r2SCAN+rVV10 with HSE06 band edges predicts that interstitial S in Bi2TeS2 (space group R3m) (in the growth that favours it most) (remark: further charges may be stable) has a formation energy with Fermi level in mid gap of 1.33 eV.
r2SCAN+rVV10 with HSE06 band edges gives a Mg-for-Na substitution (Mg_Na) in Na2SiO2(OH)2·4H2O (space group #2) (site 2i at 0.13 0.31 0.16, in the growth that favours it most) (remark: further charges may be stable) a formation energy with Fermi level in mid gap of 1.11 eV.
r2SCAN+rVV10 with HSE06 band edges gives a Ni-for-Si substitution (Ni_Si) in Si2SeS3 (space group #8) (in the growth that favours it most) a formation energy with Fermi level in mid gap of 2.19 eV.
r2SCAN with HSE06 band edges predicts that In on Cd's site in CdGa4As4S (space group R3m) (in the growth that favours it most) has a formation energy with Fermi level in mid gap of 0.12 eV.
r2SCAN with HSE06 band edges gives a N-on-W antisite defect (N_W) in Mg3WN4 (space group #31) (in the growth that favours it most) a formation energy with Fermi level in mid gap of 7.77 eV.
r2SCAN with HSE06 band edges predicts that a Si-on-Cu antisite defect (Si_Cu) in Y3CuSiS7 (space group #173) (in the growth that favours it most) (remark: further charges may be stable) has a formation energy with Fermi level in mid gap of 1.26 eV.
r2SCAN with HSE06 band edges predicts that a Dy-for-Ga substitution (Dy_Ga) in GaAl7O12 (space group #148) (in the growth that favours it most) has a formation energy with Fermi level in mid gap of 2.66 eV.
r2SCAN with HSE06 band edges predicts that a K-for-Ba substitution (K_Ba) in Ba2TiSi2O8 (space group #100) (in the growth that favours it most) (remark: further charges may be stable) has a formation energy with Fermi level in mid gap of 0.13 eV.
r2SCAN+rVV10 with HSE06 band edges gives a Tb-for-Cd substitution (Tb_Cd) in CdInAsS (space group #160) (in the growth that favours it most) a formation energy with Fermi level in mid gap of 1.12 eV.
r2SCAN+rVV10 with HSE06 band edges predicts that a Sb-on-As antisite defect (Sb_As) in Ca6Sb2AsP (space group #14) (in the growth that favours it most) has a formation energy with Fermi level in mid gap of 0.64 eV.
r2SCAN+rVV10 with HSE06 band edges predicts that an In-on-Li antisite defect (In_Li) in Li2In2SiSe6 (space group #9) (site 4a at 0.21 0.3 0.67, in the growth that favours it most) (remark: further charges may be stable) has a formation energy with Fermi level in mid gap of 0.62 eV.
r2SCAN with HSE06 band edges gives a La-site vacancy (V_La) in Ruddlesden-Popper SrLa2Al2O7 (space group #139) (in the growth that favours it most) (remark: further charges may be stable) a formation energy with Fermi level in mid gap of 1.77 eV.
r2SCAN with HSE06 band edges gives a Zr-for-Dy substitution (Zr_Dy) in Li3DySb2 (space group #164) (in the growth that favours it most) a formation energy with Fermi level in mid gap of 0.60 eV.
r2SCAN with HSE06 band edges gives a Ge-site vacancy (V_Ge) in Ir4Ge5 (space group #116) (site 8j at 0.2 0.34 0.44, in the growth that favours it most) (remark: further charges may be stable; The perfect crystal gains by a distortion that a defect or a carrier set off in another calculation, so it is probably unstable at 0 K, and these numbers are for the undistorted form) a formation energy with Fermi level in mid gap of 1.16 eV.
r2SCAN+rVV10 with HSE06 band edges predicts that a Se-for-As substitution (Se_As) in CaAl2Si2-type BaMg2As2 (space group #164) (in the growth that favours it most) has a formation energy with Fermi level in mid gap of -0.11 eV.
r2SCAN+rVV10 with HSE06 band edges predicts that a Pb-site vacancy (V_Pb) in PbSe2 (space group #205) (in the growth that favours it most) (remark: further charges may be stable; From another starting structure this defect rearranged the whole cell, so a lower form exists, its energies are upper limits, and its levels may be wrong; Its formation energy is below zero at every Fermi level, so either the crystal takes up this defect in bulk, or a competing phase that would limit it isn't listed) has a formation energy with Fermi level in mid gap of -1.40 eV.
r2SCAN+rVV10 with HSE06 band edges predicts that a La-for-Ba substitution (La_Ba) in Ba3SnTeS4 (space group #63) (site 4c at 0 0.05 0.25, in the growth that favours it most) has a formation energy with Fermi level in mid gap of 0.80 eV.
r2SCAN with HSE06 band edges gives F on Te's site in CuGaTeS (space group Cc) (in the growth that favours it most) a formation energy with Fermi level in mid gap of 1.68 eV.
r2SCAN with HSE06 band edges gives a Si-for-B substitution (Si_B) in wurtzite BP (in the growth that favours it most) a formation energy with Fermi level in mid gap of 1.66 eV.
r2SCAN with HSE06 band edges gives an O-site vacancy (V_O) in paracelsian-type SrGa2Si2O8 (site 4e at 0.01 0.07 0.31, in the growth that favours it most) (remark: further charges may be stable) a formation energy with Fermi level in mid gap of 1.41 eV.
r2SCAN+rVV10 with HSE06 band edges gives N on Se's site in ScSiSe3 (space group R-3) (in the growth that favours it most) (remark: further charges may be stable) a formation energy with Fermi level in mid gap of 2.77 eV.
r2SCAN with HSE06 band edges predicts that Tb on Sr's site in SrSnTeO6 (space group P312) (in the growth that favours it most) (remark: further charges may be stable) has a formation energy with Fermi level in mid gap of 0.22 eV.
r2SCAN with HSE06 band edges gives a Se-site vacancy (V_Se) in AgScSe2 (space group #164) (in the growth that favours it most) (remark: further charges may be stable) a formation energy with Fermi level in mid gap of 2.20 eV.
r2SCAN with HSE06 band edges gives interstitial Se in Nb2Pd3Se8 (space group Pbam) (in the growth that favours it most) (remark: further charges may be stable) a formation energy with Fermi level in mid gap of 1.07 eV.